BaMn2Fe4O11 (Cc), (023) surface plane; r2SCAN+U (remark: may be polar); surface energy: 1.4 J/m2
Cd31FeO16Te16 (C2); r2SCAN; volume: 24 Å³/atom
Sc3NiC4 (Immm); r2SCAN; energy of formation: -0.5 eV/atom
Zn3WN4 (Pmn2_1); r2SCAN; energy of formation: -0.4 eV/atom
Ni4CdSb12 (Im-3); r2SCAN+rVV10; volume: 23 Å³/atom
ScIrAs (Pnma); r2SCAN; energy of formation: -1.1 eV/atom
Ti3PdZn2 (Pmmm); r2SCAN; shear modulus: 57 GPa; Young's modulus: 149 GPa
Sc12Cu5Sn (Immm); r2SCAN (remark: the magnetic order is undecided); largest atomic moment: 0.06 μB; magnetisation: 0.02 T; size of the spin polarisation at Fermi level: 4 %; lead of parallel spins over the best other order: 3 meV per magnetic atom
Ta2Nb5Co6 (R-3m), dilute solid solution of zinc; r2SCAN; heat of solution of Zn: -0.21 eV; heat of solution of Zn at saturation: 0.15 eV; change of volume by one atom of Zn: 4.2 Å³
Ta3SiC2 (P6_3/mmc), Br interstitial defect (Br(i)); r2SCAN; volume that one added Br atom takes up: 14.9 Å³; change of the cell's net moment with one Br atom added: 0.00 μB
Ca5Zn6 (Cmmm); r2SCAN; shear modulus: 14 GPa; Young's modulus: 38 GPa
CaMnC (P4/nmm); r2SCAN+rVV10; energy of formation: -0.1 eV/atom
CaTe2O5 (P2_1/c); r2SCAN+rVV10; density: 4.72 g/cm³; energy above competing phases: 0 meV/atom; cohesive energy: 4.49 eV/atom
YGa7Al24N32 (Cm), (010) surface; r2SCAN; surface energy: 2.3 J/m2
Pr2Sn2O7 (Fd-3m); r2SCAN+rVV10; density: 6.96 g/cm³; energy above competing phases: -127 meV/atom
Ni16MnSn15O48 (R3); r2SCAN+U; volume: 11 Å³/atom
Ag8WSb7S8 (Cm); r2SCAN+rVV10; energy of formation: 0.0 eV/atom
MgNb2O6 (Pbcn); r2SCAN; energy of a vacancy of O in a face: 5.38 eV
V2Mo13 (P-1), (111) surface plane; r2SCAN; surface energy: 3.3 J/m2
Ca2Al3Ge (R-3m), (11-23) surface; r2SCAN; surface energy: 1.0 J/m2
MgHg3Te4 (P-43m); r2SCAN+rVV10; net moment: 0.0 μB/atom
Rb2Ba6Sb5HO (I4/mcm), (101) surface plane; r2SCAN (remark: may be polar); surface energy: 0.5 J/m2
Ag2BeSiS4 (Pc); HSE06; computed least direct gap: 3.58 eV
ThSiTe (I4/mmm); r2SCAN+rVV10; volume: 27 Å³/atom
Ag2GeS3 (Cmc2_1); r2SCAN; electronic permittivity by r2SCAN: 7.19
Rh4SiAs3 (Pm); r2SCAN; energy of formation: -0.6 eV/atom
Sr2W2N5 (C2/m), (111) surface plane; r2SCAN; surface energy: 0.8 J/m2
Sc35IrSb18P18 (P3m1); r2SCAN; energy of formation: -1.3 eV/atom
Ba3Ge2Se7 (P2_1/c); r2SCAN+rVV10; shear modulus: 15 GPa; Young's modulus: 39 GPa
Hf2CH2 (P-3m1); r2SCAN; density: 12.13 g/cm³; energy above competing phases: -137 meV/atom; cohesive energy: 5.89 eV/atom; states at Fermi level: 0.11 per eV per atom
Y2Al3Si4 (Cmce); r2SCAN; energy of formation: -0.4 eV/atom
Cs2Ag2ZrTe4 (C222); r2SCAN+rVV10; bulk modulus: 23 GPa